First-principles data

[r²SCAN] HgZnSe2 (P3m1), biaxial ε∥ = +1.6%, (0001) plane: lattice constant a = 4.237 Å, lattice constant c = 34.22 Å, density = 6.617 g/cm³, mean distance to the nearest neighbour = 2.539 Å, shortest distance from Hg to its first shell of neighbours = 2.643 Å, longest distance from Hg to its first shell of neighbours = 2.661 Å
[GGA-PBEsol] ZrSi5C6 (P3m1) (remark: doubtful): mean electronic relative permittivity = 10.98, long-wavelength refractive index (mean over directions) = 3.313
[DFT-LDA] CuMnSeTe (Fmm2) (remark: not the ground state): largest spin moment on one atom = 3.122 μB
[PBE+D3(BJ)] SnCdO2 (P4mm), under an applied pressure of 6 GPa (remark: doubtful: the gap is so narrow that the bands may be inverted): hole mass (harmonic mean over directions) = 0.426 m_e
[GGA-PBEsol] CaZrNi4Ge4 (C2/m), biaxial ε∥ = -0.5%, (100) plane: lattice constant a = 10.63 Å, lattice constant b = 3.909 Å, lattice constant c = 7.828 Å, density = 7.204 g/cm³, mean distance to the nearest neighbour = 2.439 Å, shortest distance from Ge to its first shell of neighbours = 2.285 Å
[GGA-PBEsol] MgZnO2 (P3m1), -0.75% strain applied along the [0001] axis: lattice constant a = 3.273 Å, lattice constant c = 20.39 Å, density = 4.271 g/cm³, mean distance to the nearest neighbour = 1.972 Å, shortest distance from Mg to its first shell of neighbours = 1.962 Å, longest distance from Mg to its first shell of neighbours = 1.988 Å
[GGA-PBE] K4ClBr3 (Cmmm): volume = 31.7 Å³ per atom
[GGA-PBE] Li3SbNi2O6 (C2/c): formation energy = -1.41 eV per atom
[GGA-PBEsol] LiCaIn2 (F-43m): lowest optical phonon at the zone centre (negative if imaginary) = 96.44 cm⁻¹
[GGA-PBE] boron nitride, two-dimensional crystal, in-plane strain: +0.8%, biaxial: energy relative to the unstrained cell = 3.714 meV/atom, mean in-plane stress, positive in tension = 2.692 N/m
[GGA-PBEsol] CaPbTi2O6 (Pmm2), -2.25% uniaxial strain along [010]: longest distance from O to its first shell of neighbours = 1.974 Å, mean transverse strain = 1.426 %
[GGA-PBEsol] ZrMo2O8 (P-3m1), -1.5% biaxial strain in the (0001) plane: calculated smallest direct gap = 2.890 eV